We ran r2SCAN+rVV10 on PdTi<sub>2</sub>S<sub>6</sub> [P-1, No. 2] and found that its elastic constant (C44) is 19.5 GPa, its elastic constant (C55) is 28.0 GPa, its elastic constant (C66) is 12.4 GPa, its elastic constant (C14) is -0.8 GPa, its elastic constant (C15) is 2.2 GPa and its elastic constant (C16) is -0.5 GPa.
We ran r2SCAN+rVV10 on AuSnPSe<sub>3</sub> [P-1, No. 2] and found that its elastic constant (C44) is 8.5 GPa, its elastic constant (C55) is 10.9 GPa, its elastic constant (C66) is 7.6 GPa, its elastic constant (C14) is -2.3 GPa, its elastic constant (C15) is -0.8 GPa and its elastic constant (C16) is -2.9 GPa.